| formula | case | method | remark | common logarithm of the preexponential factor A in s⁻¹ (T = 25 °C, zero-point contribution included) | base-10 logarithm of the unimolecular rate constant in s⁻¹ for reaction of the pre-reactive complex at 400 °C | reaction rate per bond at 400 °C in equilibrium with a gas reservoir at 1 bar (log10 of the value in s⁻¹) | common logarithm of the preexponential factor A in s⁻¹ (T = 400 °C, zero-point contribution included) | base-10 logarithm of the unimolecular rate constant in s⁻¹ for reaction of the pre-reactive complex at 900 °C | reaction rate per bond at 900 °C in equilibrium with a gas reservoir at 1 bar (log10 of the value in s⁻¹) |
|---|---|---|---|---|---|---|---|---|---|
| hydrogenated amorphous silicon carbonitride (SiCN:H) with 39% H (modelled as Si36N22C28H54) | reaction Si-CH3 + CH3OH → Si-OCH3 + CH4 of one molecule with one Si-CH3 bond, at one 1.86 Å bond picked for a low transition state, with the attacked Si bonded to 2 N and 2 C, and the leaving C to 3 H and 1 Si at angles of 110°, 111° and 112° to the bond | transition-state theory on r²SCAN+rVV10 | not checked against measurements; the glass is a bond-switching model; no tunnelling or back reaction | 13.7 | 0.0 | -4.7 | 12.7 | 5.1 | -0.7 |
| hydrogenated a-SiC containing 42 atom % H (Si40C44H60 supercell) | reaction Si-CH3 + NH3 → Si-NH2 + CH4 of one molecule with one Si-CH3 bond, single typical site, bond length 1.89 Å, first shell of target Si: 4 C, of leaving C: 3 H and 1 Si, angles to the bond at C: 104°, 109°, 122° | transition-state theory on r²SCAN+rVV10 | not checked against measurements; the glass is a bond-switching model; no tunnelling or back reaction | 12.3 | -9.2 | -12.8 | 11.4 | -0.8 | -5.0 |